Computed values

According to DFT-r2SCAN, a pair made of a P dopant on a C site and a vacant Si site in 4H-SiC (4H polytype, charge -3, C3v symmetry, atom: the defect's P, with 3 Si as neighbours) has an on-site force constant along the stiffest axis (all other atoms fixed) of 20.4 eV/Å², an intermediate principal value of the onsite force-constant tensor Φii (all other atoms clamped) of 20.2 eV/Å² and a lowest eigenvalue of the single-atom Hessian (all other atoms frozen) of 12.2 eV/Å².